r²SCAN+rVV10 predicts that Y5SbS5 (C2/m) has a CIELAB lightness L* of 45, a colour parameter a* of -9, a CIELAB yellow-blue coordinate b* of -14 and a colour coordinate C* (CIELAB) of 17.

r²SCAN predicts that Pd3PtB (Immm) has a CIELAB lightness L* of 81, a colour parameter a* of 1, a CIELAB yellow-blue coordinate b* of 8 and a colour coordinate C* (CIELAB) of 8.

r²SCAN+rVV10 gives NiPtS4 (C2/m) a CIELAB lightness L* of 74, a colour parameter a* of 1, a CIELAB yellow-blue coordinate b* of -1 and a colour coordinate C* (CIELAB) of 1.

r²SCAN predicts that Ag10In6Ga (P-31m) has a CIELAB lightness L* of 90, a colour parameter a* of 0.00, a CIELAB yellow-blue coordinate b* of 1 and a colour coordinate C* (CIELAB) of 1.

r²SCAN predicts that Ti3MnCu2Al3 (P-62m) has a CIELAB lightness L* of 80, a colour parameter a* of 1, a CIELAB yellow-blue coordinate b* of 6 and a colour coordinate C* (CIELAB) of 6.

r²SCAN+U gives Sr2FeZrO6 (P4/mmm) a CIELAB lightness L* of 47, a colour parameter a* of 2, a CIELAB yellow-blue coordinate b* of -11 and a colour coordinate C* (CIELAB) of 12.

r²SCAN gives cementite (Fe3C) (Pnma) a CIELAB lightness L* of 81, a colour parameter a* of 0.00, a CIELAB yellow-blue coordinate b* of 4 and a colour coordinate C* (CIELAB) of 4.

r²SCAN predicts that BaCaLa2Ir (P4/mmm) has a CIELAB lightness L* of 78, a colour parameter a* of -3, a CIELAB yellow-blue coordinate b* of 4 and a colour coordinate C* (CIELAB) of 5.